Calculated properties

Compound	Symmetry	System	Method	Result	experiment
Ga2SrSe2Te2	Cccm	-	HSE06 hybrid DFT	calculated largest energy gap near the Fermi level 1.755 eV; calculated electronic gap between occupied and empty levels 1.755 eV	-
In2ZnSiO6	R-3	-	r2SCAN meta-GGA	calculated largest energy gap near the Fermi level 2.379 eV; calculated electronic gap between occupied and empty levels 2.379 eV	-
Cu2UP2O10	C2/m	Cl-for-O substitution (ClO) (site 4 of 4), 1 in 20	vdW-DF2	calculated largest energy gap near the Fermi level 0.519 eV; calculated electronic gap between occupied and empty levels 0.000 eV	-
ferric chloride	P1	-	DD-r²SCANH	calculated largest energy gap near the Fermi level 3.999 eV; calculated electronic gap between occupied and empty levels 3.999 eV; largest on-site spin moment 4.040 Bohr magnetons	FeCl3 (R-3): ordered moment = 4.3 μB (for Fe, 4.2 K)